First-principles data

## BaMgRh₂H₄ (space group No. 123)
r2SCAN+rVV10 results
volume: 11.8 Å³ per atom

## Rb₂Hg₃PbBi₄ (space group No. 99)
r2SCAN+rVV10 results
volume: 33.9 Å³ per atom